DFT results

non-crystalline InGaZnO$_{4}$ formed by cooling at 270 kelvin per picosecond, O atom (bonded to 3 In and 1 Zn; 2.96 Å from the defect) at an O vacancy holding two H (charge +2; as one H on metal and a hydroxyl; the missing O was bonded to 2 In and 1 Ga; nearest metals Ga at 1.8 Å, In at 2.4 Å, Zn at 2.9 Å, In at 3.0 Å and In at 3.7 Å)
functional: DFT-r2SCAN
remark: not checked against measurements; a learned potential made the glass; without the cell's charged background, about 0.2 eV higher per unit of positive charge; with the core hole its sign may differ
initial-state contribution to the O 1s binding energy shift from the average over O atoms in the defect-free film: 0.63 eV
O 1s binding energy shift without final-state effects, relative to the same atom in the absence of the defect: 0.20 eV

MoF$_{6}$ adsorbed on α-cristobalite SiO$_{2}$(101) with 2.4 × 10¹⁴ OSiMe3 and 2.4 × 10¹⁴ OH per cm², intact molecule, surface coverage 0.61 nm^-2
functional: ωB97M-V//r2SCAN+rVV10
remark: not checked against measurements; one of several forms of this termination
ΔE$_{ads}$ (negative means binding): -0.35 eV

Si-doped tetragonal Hf$_{0.5}$Zr$_{0.5}$O$_{2}$ (P42/nmc) with 6.25% of the cation sites substituted, epitaxially strained to the (111) plane of the polar phase at -3% biaxial strain, in its own lowest-energy orientation, single Hf$_{15}$Zr$_{15}$Si$_{2}$O$_{64}$ SQS
functional: DFT-r2SCAN
remark: not checked against measurements; the tetragonal cell is distorted, and is tetragonal only on average
average high-frequency dielectric constant ε$_{∞}$: 4.71

bcc Mo(110) roughened by 0.75 monolayer of its own atoms on random lattice sites, mean of 2 samples, 112 Å² surface cell
functional: r2SCAN + Boltzmann transport
remark: this method missed its lab check
surface diffuseness 1 − p (0 = fully specular): 0.672
⟨Δρ·d⟩ per surface, average over current directions, thick film: 7.09 μΩ cm nm
(ρ$_{film}$ − ρ$_{0}$)·t/2 for a thick film with two identical surfaces, j ∥ [001]: 8.41 μΩ cm nm
(ρ$_{film}$ − ρ$_{0}$)·t/2 for a thick film with two identical surfaces, j ∥ [1$\bar{1}$0]: 5.76 μΩ cm nm

baddeleyite-type HfO$_{2}$, substitutional C on the O site (CO), at the O site with 3 Hf neighbors (average distance 2.08 Å), spin moment 1 μB in the +3 charge state and 0 μB in the +2 charge state
functional: HISS
remark: it has rearranged away from the named sites; one charge is never the lowest (negative U); the spin is unsure; this method missed its lab check
trap level E$_{t}$ − E$_{v}$ (+2/+3): 3.60 eV
trap depth E$_{c}$ − E$_{t}$ (+2/+3): 2.97 eV

diamond cubic Si, Y at a substitutional site (YSi), ground-state structure at each charge state q
functional: HSEsol
relaxation volume ΔV$_{rel}$ of the +1 charge state, Fermi energy at the valence band edge: 9.2 Å^3
V$_{rel}$ (q = +1, E$_{F}$ = CBM): 6.5 Å^3
minimum dE_f/dε over defect orientations for biaxial tensile strain in the (001) plane, q = +1, E$_{F}$ at the VBM: -141 meV/%
upper bound over defect orientations of the formation energy change per unit tensile biaxial strain in the (001) plane, charge +1, Fermi level at VBM: -37 meV/%
strain derivative of the defect formation energy for uniaxial stress along [110] (tensile strain positive), charge state +1, E$_{F}$ at the VBM, minimum over defect orientations: -91 meV/%
max ∂E$_{form}$/∂ε for [110] uniaxial stress, tension positive, maximum taken over orientations, charge state q = +1, ε$_{F}$ = VBM: -17 meV/%

wurtzite OZn in P6$_{3}$mc, N interstitial (N$_{i}$), charge +1, spin 1, about Cs symmetry, nucleus: O with 1 N at 1.25 Å and 2 Zn at 2.11 to 2.13 Å, 1.25 Å from the atom with the most spin
functional: r2SCAN on HSE06 geometries
remark: in a test radical the isotropic part was over 25% off the all-electron value
isotropic hyperfine interaction with the oxygen-17 nucleus: -40.5 MHz
electron–nuclear dipolar coupling constant T for ¹⁷O (A∥ = A$_{iso}$ + 2T): 26.1 MHz

H_N in free-standing monolayer h-BN
functional: rev-vdW-DF2
remark: depends on the cell's size; a lower bound, as the guest's own compounds aren't counted; not checked against measurements
ΔE$_{f}$, neutral charge state, B-rich, H supplied by H$_{2}$ gas: 3.43 eV
ΔE$_{f}$, neutral charge state, N-rich, H supplied by H$_{2}$ gas: 5.98 eV

aqueous cleavage of the Si-H bond of Si(OSiH3)3-H (a cluster model of silicon's native oxide) by HF2⁻ with NH4⁺, with 3 extra water molecules treated explicitly, 1 mol L⁻¹ preassembled etchant, via an associative pathway
functional: LC-ωPBE-D3(BJ)/SMD//B3LYP-D4
remark: this method missed its lab check; the change with temperature is unreliable
log₁₀(k$_{TST}$/s⁻¹) per bond (80 °C, [preassociated etchant] = 1 M): -0.7

a free-standing (011) film of 8 cation layers cut from polar orthorhombic (Pca21) Hf0.5Zr0.5O2, polar axis c, Hf and Zr in alternate planes, with 1 NH3 taken up on each face per 37 Å² cell
functional: r2SCAN+rVV10
remark: not checked against measurements; it may have no barrier to the lower form; only metastable
⟨d(M–NH$_{2}$)⟩ for NH$_{2}$ bound to 1 cation on the P− face: 2.05 Å
⟨q$_{Bader}$⟩ for NH$_{2}$ coordinated by 1 cation on the negative polar face: -0.58 e
mean cation–O bond length for 2-coordinate O on the negatively polarized surface: 2.02 Å
avg. O Bader charge (bound to 2 cations, negative polar face): -1.27 e
mean cation–O bond length for 3-coordinate O on the negatively polarized surface: 2.09 Å
avg. O Bader charge (bound to 3 cations, negative polar face): -1.30 e

the aqueous equilibrium [Fe(NH3)3(H2O)3]³⁺ + NH3 ⇌ [Fe(NH3)4(H2O)2]³⁺ + H2O
functional: ωB97M-V/C-PCM//B3LYP-D4 with no outer waters
remark: the same calculation in ωB97M-V/SMD missed its lab check
log stability constant (log₁₀ K) at 25 °C: 5.8

H-elimination step cyclo[CH$_{2}$CH$_{2}$CH$_{2}$CH$_{2}$CH]* → cyclo[CH$_{2}$CH$_{2}$CH$_{2}$CHCH]* + H* on an Ni(111) slab
functional: rev-vdW-DF2
remark: not checked against measurements
reaction energy at infinite separation of the adsorbed species: -0.49 eV